Computed values

HNaO7P2Zn (P-1), temp. 300 K by r²SCAN -> intragranular κ_lat along the a axis (grain size 100 nm) 1.4 W/mK, intragranular κ_lat along the b axis (grain size 100 nm) 1.7 W/mK, κL ∥ c (within one 100 nm grain) 1.3 W/mK